Computed values

HSE06+D3 run on wurtzite AlAs finished: total magnetic moment per atom = 0.00 μ_B/atom
r2SCAN+rVV10 run on ZrNb2WO4(AsO4)4 (space group P4) finished: total magnetic moment per atom = 0.00 μ_B/atom
r²SCAN run on Hf₂Ta₂O₉ (space group C2/c) finished: total magnetic moment per atom = 0.00 μ_B/atom
r2SCAN+U run on Zn3MnO4 (space group P3m1) finished: total magnetic moment per atom = 0.00 μ_B/atom